DFT results

α-cristobalite SiO2(101) surface with a single-silanol density of 4.9 nm⁻², reaction O-Cu(hfac)* + N2H4 → O-Cu(NHNH2)* + Hhfac (co-reactant's ligand exchange; following O-H* + Cu(hfac)2 → O-Cu(hfac)* + Hhfac; the grafted Cu is bonded to one O of the surface), 1.63 nm² cell by HSE06-D3(BJ)//r²SCAN+rVV10 (remark: not checked against measurements) -> E_ads of the unreacted molecule (negative = bound) -1.55 eV, reaction energy from separated reactants to separated products 0.37 eV, ΔE_rxn from the separated reactants to the separated products, at the most favourable site found 0.22 eV, reaction energy excluding product desorption (separated reactants to adsorbed products) 0.26 eV, desorption energy of the gaseous product 0.12 eV
OH/H-terminated Ge(100)-(2×1) (one of each per dimer, all OH on one side of the row), etch step (*Ge)2(*GeH)Ge(OH) + HBr(g) → (*Ge)2(*GeH)GeBr + H2O(g) (HBr replacing OH), at the Ge that starts bonded to O at 1.80, Ge at 2.44, Ge at 2.45 and Ge at 2.52 Å, whose 1.80 Å bond breaks, 1.28 nm² cell by r²SCAN+rVV10 (remark: not checked against measurements; a proton is already shared or passed in the adsorbed state) -> adsorption energy ΔE_ads of the unreacted species (more negative = more strongly bound) -0.97 eV
H-terminated Si(100)-(2×1) (one H per dimer atom), etch step (*Si)2(*SiH)Si(OH) + H2O2(g) → (*Si)(*SiH)Si(OH)2 + *Si(OH) (H2O2 breaking the Si-Si back bond), 1.18 nm² cell by r²SCAN+rVV10 (remark: not checked against measurements) -> adsorption energy ΔE_ads of the unreacted species (more negative = more strongly bound) -0.50 eV, E_rxn (product minus isolated reactants) -4.39 eV
adsorbate-free α-Al2O3(0001), etch step Br2(g) → Br (on 1 Al) + Br (on 1 O), with the surface's O-Al formed (Br2 breaking its Br-Br bond), 1.37 nm² cell by HSE06-D3(BJ)//r²SCAN+rVV10 (remark: not checked against measurements) -> adsorption energy ΔE_ads of the unreacted species (more negative = more strongly bound) -0.74 eV, E_rxn (product minus isolated reactants) -0.70 eV
alpha-AlF3 (01-12) slab with one surplus AlF3 formula unit on the surface, ligand transfer F* + CCl4 → Cl* + CFCl3, which hands Cl to the added Al atom (originally bonded to 5 F), 1.92 nm² cell by ωB97M-V//r²SCAN+rVV10 (remark: not checked against measurements) -> adsorption energy E_ads prior to reaction, with negative values for exothermic adsorption -0.68 eV, reaction energy from the separated reactants to the separated products 0.07 eV, E(adsorbed products) − E(separated reactants) 0.65 eV
β-phase Si3N4 (0001) surface functionalized with fluorine at 6.0 atoms/nm² and NH at 6.0 groups/nm², etch step (*N)2(*NH)SiF + COF2(g) → (*N)2SiF2 + *NH(COF) (COF2 breaking the Si-N back bond (to *NH)), 1.50 nm² cell by r²SCAN+rVV10 (remark: not checked against measurements) -> adsorption energy ΔE_ads of the unreacted species (more negative = more strongly bound) -0.38 eV, E_rxn (product minus isolated reactants) 1.54 eV, E(product) − E(separated reactants) at the best site found 0.61 eV
(10-10) face of AlN with no preadsorbed species, etch step SF6(g) → 3 F (each on 1 Al) + SF3 (on 1 N) (SF6 breaking its S-F bond), 0.93 nm² cell by RPBE//r²SCAN+rVV10 (remark: not checked against measurements) -> adsorption energy ΔE_ads of the unreacted species (more negative = more strongly bound) 0.22 eV, E_rxn (product minus isolated reactants) -4.82 eV
hydroxylated m-HfO2(-111) (2.3 terminal OH nm⁻², 2.3 bridging OH nm⁻²), reaction O-H* + InMe3 → O-InMe2* + CH4 (first ligand exchange), 1.31 nm² cell by r²SCAN+rVV10 (remark: not checked against measurements) -> E_ads of the unreacted molecule (negative = bound) -1.43 eV, reaction energy from separated reactants to separated products -1.84 eV, ΔE_rxn from the separated reactants to the separated products, at the most favourable site found -2.25 eV, reaction energy excluding product desorption (separated reactants to adsorbed products) -2.14 eV, desorption energy of the gaseous product 0.30 eV